According to HSE06, an N vacancy near the interface of SiO2 on Si3N4 (model 2) (4.9 Å into the amorphous Si3N4 from interface 2, at a site bonded to 3 Si) (remark: one site in one model; the glass itself may hold the carrier; not converged with the cell's size; this method missed its lab check) has a trap energy E$_T$ − E$_V$ for the -1/-3 transition, with respect to the a-Si$_3$N$_4$ valence band of 3.64 eV, an E$_C$ − E$_t$ (-1/-3, a-Si$_3$N$_4$) of 0.80 eV, a trap energy E$_T$ − E$_V$ for the -1/-3 transition, with respect to the a-SiO$_2$ valence band of 6.25 eV and an E$_C$ − E$_t$ (-1/-3, a-SiO$_2$) of 1.22 eV.